Simulation summary

1. C<sub>22</sub>H<sub>30</sub>O<sub>4</sub>S<sub>2</sub>Si<sub>2</sub> (P-1): r2SCAN+rVV10 shifted to the HSE06 gap theoretical maximum power conversion efficiency of a 0.5 μm thick solar cell from direct absorption 1.3 %
2. C<sub>18</sub>H<sub>16</sub>Br<sub>2</sub>N<sub>4</sub> (P2<sub>1</sub>/c): r2SCAN+rVV10 shifted to the HSE06 gap theoretical maximum power conversion efficiency of a 0.5 μm thick solar cell from direct absorption 4.1 %
3. Li<sub>4</sub>V<sub>2</sub>OF<sub>7</sub> (Cm): r2SCAN+U shifted to the HSE06 gap theoretical maximum power conversion efficiency of a 0.5 μm thick solar cell from direct absorption 7.3 %
4. U<sub>2</sub>O<sub>2</sub>Cl<sub>5</sub> (Cmmm): r2SCAN+U shifted to the HSE06 gap theoretical maximum power conversion efficiency of a 0.5 μm thick solar cell from direct absorption 17.5 %
5. TlAg<sub>2</sub>CaCl<sub>8</sub> (P2/m): r2SCAN+rVV10 shifted to the HSE06 gap theoretical maximum power conversion efficiency of a 0.5 μm thick solar cell from direct absorption 16.4 %
6. alpha′-NaV<sub>2</sub>O<sub>5</sub>: r2SCAN+U shifted to the HSE06 gap theoretical maximum power conversion efficiency of a 0.5 μm thick solar cell from direct absorption 16.9 %
7. C<sub>12</sub>H<sub>12</sub>CdO<sub>6</sub> (C2/c): r2SCAN+rVV10 shifted to the HSE06 gap theoretical maximum power conversion efficiency of a 0.5 μm thick solar cell from direct absorption 1.9 %
8. Cs2BiF6 (Fm-3m): r2SCAN shifted to the HSE06 gap theoretical maximum power conversion efficiency of a 0.5 μm thick solar cell from direct absorption 3.4 %
9. C28H34N4O4 (P-1): r2SCAN+rVV10 shifted to the HSE06 gap theoretical maximum power conversion efficiency of a 0.5 μm thick solar cell from direct absorption 0.9 %